First-principles data

formula; space group; case; functional; result
SrCu2Te2; Pnma; -; r²SCAN+rVV10; average volume per atom 24 Å^3/atom
Na2Ca11Mg21Ga2O36; P3m1; -; PBE0; theoretical bandgap 5.3 eV
BaPtO₂(001) slab; #62; on: cation; r2SCAN; "adsorption energy for CO bound to a cationic metal or metalloid centre -0.48 eV; adsorption energy for H₂O bound to a cationic metal or metalloid centre -1.14 eV; E_ads(CO) − E_ads(H₂O) on a metal or metalloid ion 0.66 eV"
Pb₂MgZn₇Sn₂O₈(001) slab; #1; -; r2SCAN; r2SCAN-calculated energy of nondissociative adsorption of H₂O -1.17 eV
U₂V₂O₉(SeO₄)₂; #2; -; r²SCAN+rVV10; "theoretical minimum direct band gap 2.29 eV; bandgap calculated with spin–orbit coupling (SOC) 2.06 eV"
BaYCuSe₃; #11; -; HSE06; theoretical bandgap 1.5 eV
AgZn₂IrO₄; #164; -; HSE06; "theoretical minimum direct band gap 1.24 eV; bandgap calculated with spin–orbit coupling (SOC) 1.10 eV"
HgMnTe₃O₁₂; #14; -; r²SCAN+U; average volume per atom 14 Å^3/atom
CrAlSb₂(013) slab; #44; -; r²SCAN+rVV10; γ_surf 0.9 J/m²
Ga₂Ti₂O₇; #15; -; r2SCAN; average volume per atom 12 Å^3/atom
Gd₃CuO₆; #2; -; r²SCAN+U; "volume magnetization μ_0M 0.00 T; energetic preference for ferromagnetism over the lowest-lying alternative ordering -3 meV per magnetic atom"
ScTi5N4; C2/m; (10-2) surface; r2SCAN; γ_surf 1.8 J/m²
AgAuAl2O4; P2/m; -; r2SCAN; K_0 183 GPa
PdHfF₈(100) slab; #15; -; r²SCAN+rVV10; "VBM depth below vacuum (semi-local functional) 10.16 eV; E_vac − E_CBM (semilocal DFT) 8.12 eV"
ThGeS₄; #88; -; r²SCAN+rVV10; "shear modulus of elasticity 35 GPa; Young's modulus (Y) 92 GPa"
Pa3Pt; P42/mcm; no spin; r2SCAN; formation energy -0.2 eV per atom